Within r²SCAN+rVV10, an O atom (in CO; bonded to C) of reacted Mo(CO)6 (split into C5MoO5 (on N and Si) and CO (on N and Si)) on pristine (0001) facet of β-phase Si$_3$N$_4$ (coverage 0.67 × 10¹⁴ cm⁻²) (remark: the surface is metastable, as it has a lower form; other products may be lower) is found to have a length of the O–C bond of 1.20 Å and a height along the surface normal, measured from the adsorbate-free slab's topmost heavy atom of 1.9 Å.
Within r²SCAN+rVV10, an O atom (in C3H7O; bonded to C, and to 3 Mo of the surface) of reacted Ti(OiPr)4 (split into C9H21O3Ti (on Mo and O) and C3H7O (on Mo)) on Mo(110), with half a layer of O in threefold hollows (2×1) (coverage 0.55 per nm²) (remark: other products may be lower) is found to have a length of the O–C bond of 1.47 Å, a shortest O–Mo bond length to the surface of 2.11 Å, a maximum bond length r$_{max}$(O–Mo_surf) of 2.22 Å and a height along the surface normal, measured from the adsorbate-free slab's topmost heavy atom of 0.3 Å.